compound & system & functional & remark & decadic logarithm of the rate coefficient in s⁻¹ for reaction out of the adsorbed state at 250 °C \\
\hline
a-SiO$_{2}$ (4.1 OH/nm²) & reaction Mo(CO)6 → Mo(CO)5* + CO at a full inhibitor layer of butanoic acid (bound by nPrCOOH + OH* → C4H7O2* + H2O; 3.4 per nm²), less one molecule per cell,, cell footprint 1.45 nm², gas pressure set to 10 Pa & transition-state theory on rev-vdW-DF2//r²SCAN+rVV10 & not checked against measurements; one patch of a glass that a learned potential made; the slab has a lower form; with estimated vibrations & -0.3 \\
β-Si3N4(0001) with 6.0 OH and 6.0 NH per nm² & reaction O-[C4H12NSi]* + HfCl4 → O-HfCl3* + [C4H12NSi]Cl at a full inhibitor layer of bis(dimethylamino)dimethylsilane (bound by SiMe2(NMe2)2 + H* → SiC4H12N* + C2H7N; 2.0 per nm²), 1.50 nm² cell, gas at 10 Pa & transition-state theory on HSE06-D3(BJ)//r²SCAN+rVV10 & not checked against measurements; the slab has a lower form; with estimated vibrations & -9.5 \\